Simulation summary

| crystal | space group | system | method | result |
|---|---|---|---|---|
| BaCa4Cu2N4 | #130 | (110) surface, terminated by a half-occupied layer of Ba over CuN2 | r²SCAN | outer atoms move out from slab middle (Ba) -0.08 Å |
| Ti3TaN | #221 | (111) surface, terminated by a half-occupied layer of N over Ti3Ta | r²SCAN | outer atoms move out from slab middle (N) -1.09 Å |
| Heusler Ni2MnSb | #225 | (100) surface, terminated by a half-occupied layer of Ni over MnSb | r²SCAN | outer atoms move out from slab middle (Ni) -0.49 Å |
| LiSm2OsO6 | #14 | (001) surface, terminated by a half-occupied layer of Sm2O2 over 2 O, LiOs, 2 O, Sm2O2 and 2 O | r²SCAN | outer atoms move out from slab middle (O) 0.05 Å; outer atoms move out from slab middle (Sm) -0.36 Å |
| monoclinic Ba2MgSi2O7 | - | (010) surface, terminated by 2 Ba over 2 O | r²SCAN | outer atoms move out from slab middle (Ba) -0.35 Å |
| Ca3As2 | #164 | (10-10) surface, terminated by a half-occupied layer of Ca over CaAs | r2SCAN+rVV10 | outer atoms move out from slab middle (Ca) -0.59 Å |
| α-GeS | - | (001) surface, terminated by S over Ge | r2SCAN+rVV10 | outer atoms move out from slab middle (S) 0.47 Å |
| Mo6SbS8 | #148 | (11-20) surface, terminated by a half-occupied layer of S over a half-occupied layer of S and Mo | r²SCAN | outer atoms move out from slab middle (S) 0.05 Å |